{"compound": "D022 NbPd₃", "space_group": "I4/mmm, tetragonal", "system": "under an applied pressure of 8 GPa", "method": "r2SCAN", "ΔV/V [%]": -3.309}
{"compound": "Y2BiO2", "space_group": "I4/mmm", "system": "at 5 GPa", "method": "r2SCAN", "ΔV/V [%]": -5.757}
{"compound": "KTlI₂", "space_group": "R-3m, rhombohedral", "system": "under an applied pressure of 6 GPa", "method": "HSE06", "ΔV/V [%]": -22.84}
{"compound": "CdS", "space_group": "R3m", "system": "at 3 GPa", "method": "HSE06", "ΔV/V [%]": -4.466}